{"formula": "the gas-phase protolysis Mo(NH2)Cl4 + NH3 → Mo(NH2)2Cl3 + HCl", "xc": "ωB97X-D3(BJ)", "Mo-Cl distance (reacting bond in the first reactant) [Å]": 2.30, "Mo-Cl Mayer bond order (reacting bond in the first reactant)": 1.11, "Hirshfeld charge on the Mo in the first reactant [e]": 0.70, "H-N distance (reacting bond in the second reactant) [Å]": 1.01, "H-N Mayer bond order (reacting bond in the second reactant)": 1.00}
{"formula": "pre-reactive complex in the gas-phase insertion reaction of MoOCl3 with SiF2 to give MoO(SiClF2)Cl2", "case": "spin-1/2 state", "xc": "ωB97X-D3(BJ)", "Mo-Cl distance (bond that the reaction breaks) [Å]": 2.39, "Mo-Cl Mayer bond order (bond that the reaction breaks)": 0.71, "Mo-Si distance (bond that the reaction forms) [Å]": 3.29, "Mo-Si Mayer bond order (bond that the reaction forms)": 0.05, "Si-Cl distance (bond that the reaction forms) [Å]": 2.48, "Si-Cl Mayer bond order (bond that the reaction forms)": 0.49}
{"formula": "reactant complex (RC) for the ligand-exchange reaction MoH2(O)Cl2 + AlH3 → MoH3(O)Cl + AlH2Cl in the gas phase", "case": "total electron spin 0", "xc": "ωB97X-D3(BJ)", "Mo-Cl distance (bond that the reaction breaks) [Å]": 2.27, "Mo-Cl Mayer bond order (bond that the reaction breaks)": 1.10, "Al-H distance (bond that the reaction breaks) [Å]": 1.77, "Al-H Mayer bond order (bond that the reaction breaks)": 0.38, "Mo-H distance (bond that the reaction forms) [Å]": 1.81, "Mo-H Mayer bond order (bond that the reaction forms)": 0.55}
{"formula": "bimolecular gas-phase exchange MoCl5 + In(CH3)3 → Mo(CH3)Cl4 + In(CH3)2Cl", "xc": "ωB97X-D3(BJ)", "Mo-Cl distance (reacting bond in the first reactant) [Å]": 2.28, "Mo-Cl Mayer bond order (reacting bond in the first reactant)": 1.13, "Hirshfeld charge on the Mo in the first reactant [e]": 0.65, "In-C distance (reacting bond in the second reactant) [Å]": 2.15, "In-C Mayer bond order (reacting bond in the second reactant)": 1.03, "Hirshfeld charge on the In in the second reactant [e]": 0.60}